Calculated properties

Task: estimate the r2SCAN result for K2MgZnF6 [Fm-3m].
Answer: density 3.621 g cm⁻³, nearest-neighbor distance averaged over all atoms 2.159 Å, cell length a 8.026 Å, average distance from Zn to its 6 nearest neighbors 2.029 Å and average distance from Mg to its 6 nearest neighbors 1.984 Å

Q: What does HSE06 give for Rb2TaSCl5 [I4mm]?
A: The density is 3.431 g cm⁻³, the nearest-neighbor distance averaged over all atoms is 2.637 Å, the cell length a is 7.136 Å, the unit-cell edge length c is 10.67 Å and the mean first-shell distance at the Cl site is 2.437 Å.